First-principles data

## FeCo3Al2 in P4/mmm
r2SCAN results
magnetic moment: 0.9 μ_B/atom

## Ag(001) on LiCl(001) (rock salt structure)
r2SCAN+rVV10 results
remark: this method failed a lab check: a work of adhesion's change between two substrates
interface separation energy: 0.380 J m⁻²
W_adh (upper limit 2 × metal surface energy): 0.375 J m⁻²
equilibrium wetting angle θeq: 135 degrees

## Sn(100)/ML HfSe2 contact
r2SCAN+rVV10 with HSE06 band edges results
remark: this method failed a lab check: a barrier's change between two contacts, against spectra
n-type Schottky barrier: 0.231 eV
p-type Schottky barrier: 0.905 eV

## Fm-3m NdTe(100) on top of Im-3m W(100)
r2SCAN+rVV10 results
work of separation per unit area: 2.92 J m⁻²
minimum atom–atom distance between film and substrate: 2.89 Å
Φ(film) − Φ(substrate): -1.36 eV

## P4mm PbTiO3(100)/Pm-3m CsBr(110) heterostructure
r2SCAN+rVV10 with HSE06 band edges results
valence band step from the substrate to the film: 0.805 eV
conduction band step from the substrate to the film: -1.90 eV

## I4/mcm Hf2Ge(112) on top of Pnma TcP3(100)
r2SCAN+rVV10 results
remark: this method failed a lab check: work of separation
work of separation per unit area: 3.41 J m⁻²

## CdZnTe2(110)/Eu interface
r2SCAN with HSE06 band edges results
remark: this method failed a lab check: a barrier's change between two contacts on one III–V crystal; this method failed a lab check: a barrier's change between two nitrides or other such compounds on Si or Ge
n-type Schottky barrier: 0.0500 eV
p-type Schottky barrier: 1.43 eV

## Fm-3m Cu(110) on top of F-43m CdSe(110)
r2SCAN+rVV10 results
remark: this method failed a lab check: work of separation
work of separation per unit area: 1.45 J m⁻²

## InP/Hg0.25Cd0.1875Mg0.5625S heterojunction on InP(110)
HSE06 + spin-orbit coupling results
remark: this method failed a lab check: barrier for electrons
conduction band step from the first layer to the second layer: -0.123 eV

## C2/m CuAl(001) on R-3m Bi2Te3(0001)
r2SCAN+rVV10 results
remark: this method failed a lab check: work of separation
work of separation per unit area: 0.981 J m⁻²

## SbI3 on In2Se3-tet
r2SCAN+rVV10 with HSE06 band edges results
remark: this method failed a lab check: barrier for holes
valence band step from the top layer to the bottom layer: 0.946 eV

## R-3m B6P(0001) on top of P6_3/mmc MoSe2(0001)
r2SCAN+rVV10 results
work of separation per unit area: 0.820 J m⁻²
minimum atom–atom distance between film and substrate: 2.19 Å
interfacial dipole shift: 0.0550 eV

## Imma MgB7(001)/P6_3/mmc MoTe2(0001) heterostructure
r2SCAN+rVV10 with HSE06 band edges results
valence band step from the substrate to the film: -0.807 eV
conduction band step from the substrate to the film: 0.138 eV

## F-43m AlAs(111)A on top of P-3m1 La2O3(0001)
r2SCAN+rVV10 results
work of separation per unit area: 1.85 J m⁻²
minimum atom–atom distance between film and substrate: 1.84 Å
interfacial dipole shift: 1.76 eV

## Pm-3m NbRh3(111) on P63/mmc Sm(0001)
r2SCAN+rVV10 results
work of separation per unit area: 3.85 J m⁻²
minimum atom–atom distance between film and substrate: 2.63 Å
Φ(film) − Φ(substrate): 1.59 eV

## P-6m2 WC(11-20) on Pnma SrCO3(001), fit 3
r2SCAN+rVV10 with HSE06 band edges results
remark: this method failed a lab check: a barrier's change between two metals on one substrate
n-type Schottky barrier: 1.21 eV
p-type Schottky barrier: 5.20 eV